First-principles data

| Formula | Symmetry | Functional | Volume [Å³ per atom] |
|---|---|---|---|
| phosphoryl fluoride | P21/c, #14 | r²SCAN+D4 | 14 |